With DFT-r2SCAN, we obtain for YScGeSe (R3m, #160) a unscreened plasma energy of free electrons of 2.19 eV, a least unscreened plasma energy over polarisations of 2.03 eV, a lowest plasmon of 16.25 eV, a sunlight absorbed by an opaque piece of 59 %, a daylight through a 10 nm film of 39 % and a width of hyperbolic range of 0.00 eV.
With DFT-r2SCAN, we obtain for Zr2RhGa3 (Cm, #8) a unscreened plasma energy of free electrons of 3.25 eV, a least unscreened plasma energy over polarisations of 2.87 eV, a lowest plasmon of 16.32 eV, a sunlight absorbed by an opaque piece of 45 %, a daylight through a 10 nm film of 25 % and a width of hyperbolic range of 0.00 eV.